Calculated properties

With PBE0-D3(BJ), we obtain for gaseous Mn(OAc)2 a shortest Mn-O bond length (center to ligand) of 2.086 Å, a longest Mn-O bond length, centre to ligand of 2.090 Å, an intrinsic atomic orbital charge on the central Mn of 1.39 e and a net Bader charge on the Mn center of 1.50 e.